Computed values

Mg5Pt6Au (space group Immm, #71) / r2SCAN / states at the Fermi level per eV per atom of its element (Pt 5d) 0.22 / states at the Fermi level per eV per atom of its element (Au 5d) 0.11
FeNi12In3 (space group P4/mmm, #123) / r2SCAN / states at the Fermi level per eV per atom of its element (Ni 3d) 0.62 / states at the Fermi level per eV per atom of its element (Fe 3d) 0.22 / states at the Fermi level per eV per atom of its element (In 5s) 0.090 / states at the Fermi level per eV per atom of its element (In 5p) 0.16
Nb2PtN (space group Cmcm) / r2SCAN / states at the Fermi level per eV per atom of its element (Nb 4d) 0.62 / states at the Fermi level per eV per atom of its element (Pt 5d) 0.30 / states at the Fermi level per eV per atom of its element (N 2p) 0.068
YNiGa3Al (space group Cmcm, #63) / r2SCAN / states at the Fermi level per eV per atom of its element (Y 4d) 0.49 / states at the Fermi level per eV per atom of its element (Ni 3d) 0.30 / states at the Fermi level per eV per atom of its element (Ga 4s) 0.043 / states at the Fermi level per eV per atom of its element (Ga 4p) 0.19 / states at the Fermi level per eV per atom of its element (Al 3p) 0.23
NdAuIn (space group P-62m) / r2SCAN / states at the Fermi level per eV per atom of its element (Nd 5d) 0.67 / states at the Fermi level per eV per atom of its element (Au 5d) 0.061 / states at the Fermi level per eV per atom of its element (In 5s) 0.021 / states at the Fermi level per eV per atom of its element (In 5p) 0.39
Ni2RuPdAl4 (space group R-3m, #166) / r2SCAN / states at the Fermi level per eV per atom of its element (Ni 3d) 0.61 / states at the Fermi level per eV per atom of its element (Ru 4d) 0.64 / states at the Fermi level per eV per atom of its element (Pd 4d) 0.37 / states at the Fermi level per eV per atom of its element (Al 3p) 0.26
Y2Ir5P2 (space group P4/mmm) / r2SCAN / states at the Fermi level per eV per atom of its element (Y 4d) 0.13 / states at the Fermi level per eV per atom of its element (Ir 5d) 0.37 / states at the Fermi level per eV per atom of its element (P 3p) 0.092
LuNpPO (space group Pmc21) / r2SCAN / states at the Fermi level per eV per atom of its element (Lu 5d) 0.27 / states at the Fermi level per eV per atom of its element (Lu 4f) 0.002 / states at the Fermi level per eV per atom of its element (Np 6d) 0.27 / states at the Fermi level per eV per atom of its element (Np 5f) 0.22 / states at the Fermi level per eV per atom of its element (P 3p) 0.085 / states at the Fermi level per eV per atom of its element (O 2p) 0.038